Within DFT (r2SCAN), Nb<sub>3</sub>W<sub>5</sub> (space group P4/mmm, No. 123) is found to have an electrical resistivity at 300 K of 5.8 μΩ·cm.
Li<sub>8</sub>SF<sub>6</sub> (space group R-3, No. 148) was studied in DFT (PBEsol), where its electron band mass equals 0.67 m_e.
Y<sub>2</sub>NiZnSi<sub>2</sub> (space group Pmm2, No. 25) (under 7.5 GPa pressure) was studied in PET-OMat-S (machine-learned potential) (remark: doubtful: it relaxed to a cell whose proportions differ from the given one's by over 8%; without LO-TO splitting), where its highest-frequency Γ mode without LO–TO splitting equals 380 1/cm.
Within DFT (r2SCAN), Ga<sub>2</sub>AlP<sub>2</sub>As (space group Cm, No. 8) is found to have a d<sub>min</sub>(Al–first shell) of 2.363 angstrom and a maximum distance from Al to its first-shell neighbors of 2.426 angstrom.